Compound; Space group; Case; Method; Remark; Result
cubic molybdenum; Im-3m, #229; Al_Mo–Ti_Mo defect pair, 108-site supercell, 3.10 Å apart, on lattice sites 3.15 Å apart, sharing 4 host neighbours; DFT-r2SCAN; this method missed its lab check on indium's pairs in Cu and Ag; binding energy of the complex (positive if association is favoured) -0.112 eV
reaction Al(iPr-amd)Cl* → Al(iPr-amd)* + Cl* on Al-terminated NiAl(100); -; iPr-amd: N,N'-diisopropylacetamidinate; RPBE//rev-vdW-DF2; -; barrier height from the adsorbed reactant to the transition state 0.70 eV
bare Si(100), with buckled dimers (p(2×2)); -; "C atom (bonded to 3 H and C; one of 3 alike) of intact adsorbed tBuNH2, coverage 0.85 per nm²"; HSE06 ΔSCF on r²SCAN+rVV10 geometries; not checked against measurements; core-level C 1s binding-energy shift (relative to C bonded to 3 H and C in gaseous tBuNH2) -0.13 eV
bare rutile TiO2(110); -; ordered monolayer of the amine C18H39N (R-NH2 → RNH2*, R = octadecyl), 3.49 molecules per nm², 2 per cell; rev-vdW-DF2; "this kind of calculation missed its lab check; sensitive to the slab's thickness; such changes were mostly too negative"; work function shift ΔΦ on coating (vacuum-level step, excluding band bending) -2.14 eV
the gas-phase dissociation WF6(thf)⁻ (in loosely held pieces) → WF6⁻ + THF; -; thf: tetrahydrofuran; ωB97M-V//ωB97X-D3(BJ); not checked against measurements; dissociation energy D_0 0.31 eV
m-HfO2(001) between two Ti3AlC(001) contacts; -; "C on O's site (1.5 Å outside the electrode's outer plane; nearest its centre are C at 0.0 Å, Al at 2.0 Å and Hf at 2.1 Å) in a stack"; PBEsol on r²SCAN geometries; "atoms' shifts narrowly missed their lab check; one small model of the interface; atoms move off their sites; the stack's own moments are left out"; "defect-induced O 1s core-level binding energy shift (initial-state approximation, single atom at 3.2 Å from the defect centre, lower-valued of 2 groups there) -0.29 eV; defect-induced O 1s core-level binding energy shift (initial-state approximation, single atom at 3.2 Å from the defect centre, higher-valued of 2 groups there) -0.13 eV; defect-induced initial-state O 1s core-level shift for one atom 3.3 Å from the defect center -0.29 eV; defect-induced initial-state Al 2p core-level shift for one atom 3.3 Å from the defect center -0.19 eV; defect-induced initial-state O 1s core-level shift for one atom 3.4 Å from the defect center -0.17 eV; defect-induced initial-state O 1s core-level shift for one atom 3.6 Å from the defect center -0.02 eV"
amorphous ternary oxide containing indium and zinc in a mole ratio of 5 to 1; -; O atom (bonded to 4 In at 2.13 to 2.31 Å), defect-free, quenched sample 5; HSE06 on r²SCAN geometries; "such values missed their lab check; a learned potential made the glass"; ¹⁷O quadrupolar coupling constant C_Q 3.72 MHz
otherwise H-saturated Ge(001)(2×1); -; "reaction SiH3CH3(g) → SiH2CH3* + H* (dissociative adsorption; SiH2CH3 goes to the Ge atom and H to the Sn atom) at the two atoms of one dimer (bare Ge and bare Sn), 2.56 nm² cell"; rev-vdW-DF2//r²SCAN+rVV10; not checked against measurements; "adsorption energy before reaction (negative if bound) -0.42 eV; energy of reaction, from isolated reactants to product -1.01 eV"
tetragonal dititanium nitride; P42/mnm, #136; V_Ti–Br complex, Br next to 4 N and 5 Ti, including the vacancy's formation, Br taken from Br2 gas, removed Ti referred to the pure element; DFT-r2SCAN; not checked against measurements; "solution energy without ZPE correction 4.18 eV; dissolution energy including zero-point vibrational energy 4.21 eV"
elementary step Si2H6(ad) → SiH3SiH2(ad) + H(ad) on acac-modified Rh(211) (ligand density 1.7 nm⁻²); -; 1.78 nm² cell, acac: acetylacetonate; r²SCAN+rVV10//rev-vdW-DF2; "the same calculation in rev-vdW-DF2 missed its lab check on clean surfaces' barriers; it may split as it lands; only an estimate, as no saddle converged; the slab's lower magnetic state isn't used"; barrier height from the adsorbed reactant to the transition state 1.83 eV
monoclinic gallium(III) oxide; -; complex formed by a zinc substitutional on gallium and an aluminum substitutional on gallium, charge 0, spin 1/2, on the Ga site with 4 O at a mean 1.84 Å and the Ga site with 6 O at a mean 2.00 Å, about C1 symmetry, nucleus: O with 1 Ga at 1.91 Å, 1 Al at 1.96 Å and 1 Zn at 2.03 Å, with the most spin; r²SCAN on HSE06 geometries; -; "¹⁷O quadrupolar coupling constant C_Q -7.76 MHz; atomic spin population (Voronoi partitioning) 0.615 electrons"
amorphous Si3N4 with NH2 and NH surface densities of 4.3 and 4.3 nm⁻², respectively; -; "C atom (in C11H20O2; bonded to 4 C; C-C 1.52 to 1.54 Å) of reacted 2,2,6,6-tetramethyl-3,5-heptanedione (enol) (inserted into a surface Si-N bond), coverage 0.43 per nm²"; PBEsol ΔSCF on r²SCAN+rVV10 geometries; "its lab check passed, but had no case like this; one small patch, and a learned potential made the glass; the surface is metastable, as it has a lower form; other products may be lower"; binding energy E_b of the carbon 1s level with respect to the vacuum level of the surface without adsorbates (calibrated to one measured line) 289.81 eV